Calculated properties

* Al(CH₃)₃ on N(CH₃)₂/Mo(110) at a precoverage of 4.5 N(CH₃)₂/nm², 1.12 nm² cell: rev-vdW-DF2 internal Al-C bond length of the adsorbate 1.97 Å